Within rev-vdW-DF2 on r2SCAN+rVV10 geometries, the reaction La-O + NH3 → La-NH2 + H-O of one molecule with one La-O bond in La₂O₃ with an amorphous structure (single representative site, r(La–O) = 2.34 Å, 7 O on the attacked La, 4 La on the leaving O, angles to the bond 96°/102°/102°) (remark: the same calculation in r2SCAN+rVV10 missed its lab check on reaction energies; a learned potential made the glass; other bonds change too; the search is unsure in glasses with a metal; the attacked bond doesn't fully break) is found to have a reaction energy (from the free gas and the empty glass, negative if favourable) of 0.25 eV. Within rev-vdW-DF2, atomic H adsorbed on Si-terminated CoSi₂(111) precovered with 6.1 H per nm² (surface cell area 1.49 nm²) (remark: this method missed its lab check on clean surfaces) is found to have a formation energy (against H2(g)) of -0.27 eV. The reaction H(g) → H(surface) on Ru(101̄0) slab, initially bare, with H surface coverage of 26.2 atoms per square nanometre (0.92 nm² surface cell) was studied in r2SCAN+rVV10 (remark: this method missed its lab check; r2SCAN+rVV10's magnetism here may be an artefact), where its mean reaction energy (from zero up to this coverage) equals -2.71 eV. Within r2SCAN+rVV10, Ta(NtBu)(NEt2)3 adsorbed on chlorinated rutile TiO2(110), with 2.6 terminal Cl and 2.6 bridging Cl per nm² (intact molecule, surface coverage 0.44 nm^-2) (remark: not checked against measurements; the gap nearly closes, so it's sensitive to the cell and method; depends on the slab's thickness) is found to have an adsorption energy (negative if bound) of -1.53 eV.